{"compound": "Al₃PtTa₂", "space_group": "P6₃/mmc", "method": "DFT (PBEsol)", "bulk modulus B [GPa]": 190}
{"compound": "CdSrK₂Cl₆", "space_group": "Fm3̄m", "method": "DFT (PBEsol)", "remark": "doubtful", "orientationally averaged effective hole mass (harmonic average) [m₀]": 0.923}
{"compound": "AlNi₆Ta", "space_group": "P4/mmm", "method": "r2SCAN meta-GGA", "ΔE_f [eV atom⁻¹]": -0.41}
{"compound": "Pt₃Rh₂La", "space_group": "Cmmm", "method": "r2SCAN meta-GGA", "electronic DOS in a window of about ±0.4 eV centered on the Fermi energy [states/eV per atom]": 0.733}
{"compound": "AgBS₂", "space_group": "I4̄2d", "method": "DFT (PBEsol)", "calculated minimum direct energy gap [eV]": 1.981}
{"compound": "TiC", "space_group": "I4/mmm", "method": "r2SCAN meta-GGA", "electronic DOS in a window of about ±0.4 eV centered on the Fermi energy [states/eV per atom]": 0.138, "highest Γ-point phonon frequency of the simulation cell [cm^-1]": 607.0}
{"compound": "ErSr₃Mg₈", "space_group": "P4̄m2", "method": "HSE06 hybrid DFT", "spin polarization near the Fermi level [%]": -22.06, "largest atomic spin magnetic moment [μB]": 2.216}
{"compound": "Sc6Si2GeSe3", "space_group": "C2/m", "method": "DFT (PBEsol)", "calculated energy band gap [eV]": 0.00}
{"compound": "Ru₅Ag₂", "space_group": "I4/mmm", "method": "r2SCAN meta-GGA", "lowest ω_opt(Γ) (< 0 if imaginary) [cm^-1]": 70.60}
{"compound": "Ba₂Te₂SeS", "space_group": "P1", "system": "-1.2% isotropic strain within the (001) plane", "method": "r2SCAN meta-GGA", "calculated minimum direct energy gap [eV]": 0.666}
{"compound": "anatase (TiO₂)", "system": "-0.75% uniaxial deformation along [100]", "method": "r2SCAN meta-GGA", "c-axis length [Å]": 9.628, "ρ [g/cm^3]": 3.884, "average distance from each atom to its closest neighbor [Å]": 1.927, "minimum first-shell coordination distance d_min of Ti [Å]": 1.922, "longest Ti–X distance (X = first-shell neighbor) [Å]": 2.000, "avg. transverse strain ε_T [%]": 0.301, "measured": "unstrained TiO2 (anatase, I41/amd): a = 3.785, c = 9.513 Å (powder, diffraction database), density = 3.9 g/cm³ (specific gravity)"}
{"compound": "Zn₂STe", "space_group": "P4̄m2", "system": "+1.6% uniaxial deformation along [001]", "method": "r2SCAN meta-GGA", "avg. transverse strain ε_T [%]": -0.546}